DFT results

LAK on r2SCAN geometries run on α-Ga2O3 (R-3c) with Ge on 6.25% of the Ga sites (2.6×10²¹ cm⁻³), periodic array of neutral dopants, at the undoped r2SCAN lattice, no spin-orbit coupling (remark: not checked against measurements) finished: E_F − E_CBM of the pure host at equal electron concentration with a homogeneous compensating background charge = 1.792 eV
TASK on r2SCAN geometries run on germanium-doped P6₃mc ZnO with 2.08% substitution on the zinc sublattice (8.8×10²⁰ dopant atoms/cm³), regular array of uncharged dopant atoms, r2SCAN-optimized cell of the undoped host, site point group 3m, spin-orbit effects omitted (remark: not checked against measurements) finished: E_F − E_CBM of the pure host at equal electron concentration with a homogeneous compensating background charge = 1.419 eV
TASK on r2SCAN geometries run on Bi-substituted ZnO (P63mc, Zn-site dopant fraction 6.25%, dopant concentration 2.6×10²¹ cm⁻³), periodically doped with neutral impurities, r2SCAN cell parameters from before doping, excluding SOC (remark: not checked against measurements) finished: rigid-band Fermi level above the CBM of the pristine host at the same electron density = 1.711 eV, density of states at the Fermi energy for a rigid-band model of the pristine host with equal electron density = 3.2e+21 per eV per cm³
HSE06 on r2SCAN geometries run on CdTe (F-43m) with Br replacing 3.12% of the Te atoms (4.5×10²⁰ cm⁻³), ordered doping with neutral centers, lattice parameters constrained to undoped r2SCAN+rVV10 values, excluding spin-orbit coupling (remark: not checked against measurements; the sampled k-points may miss some valleys) finished: E_F − E_CBM of the pure host at equal electron concentration with a homogeneous compensating background charge = 1.051 eV
HSE06 on r2SCAN geometries run on Zn2SnO4 (P4122) with 12.5% of the Zn sites occupied by Mo (3.1×10²¹ cm⁻³), periodically repeated neutral dopants, site with 6 O neighbors, r2SCAN lattice constants of the pristine host, no SOC (remark: not checked against measurements) finished: E_F − E_CBM of the pure host at equal electron concentration with a homogeneous compensating background charge = 2.056 eV
r2SCAN meta-GGA run on heavily P-doped In2O3 (Ia-3) with 3.12% substitution on the In sublattice (9.5×10²⁰ cm⁻³), ordered neutral dopants, site CN = 6 (O neighbors), undoped-host lattice (r2SCAN), site sym. 2, w/o SOC (remark: not checked against measurements) finished: E_F relative to the CB edge = 1.663 eV
TASK on r2SCAN geometries run on bismuth-doped Si3Ge (P-4m2) containing 1.9×10²⁰ cm⁻³ of substitutional Bi_Ge (1.56% of that sublattice), ordered-alloy model without spin-orbit coupling, periodic arrangement of neutral dopant atoms, undoped bulk r2SCAN cell dimensions (remark: not checked against measurements) finished: rigid-band Fermi level above the CBM of the pristine host at the same electron density = 0.267 eV, density of states at the Fermi energy for a rigid-band model of the pristine host with equal electron density = 1.8e+21 per eV per cm³
LAK on r2SCAN geometries run on InN (P63mc) with C on 6.25% of the In sites (2.0×10²¹ cm⁻³), periodic array of neutral dopants, at the undoped r2SCAN lattice, site symmetry m, no spin-orbit coupling (remark: not checked against measurements; the host is distorted throughout the cell) finished: rigid-band Fermi level above the CBM of the pristine host at the same electron density = 2.016 eV, density of states at the Fermi energy for a rigid-band model of the pristine host with equal electron density = 2.9e+21 per eV per cm³
LAK on r2SCAN geometries run on BP (F-43m) with a substitutional carbon concentration of 2.7×10²¹ cm⁻³ (6.25% of the boron sublattice), periodically doped with neutral impurities, r2SCAN cell parameters from before doping, excluding SOC (remark: not checked against measurements; the Fermi level is uncertain) finished: E_F relative to the CB edge = 0.445 eV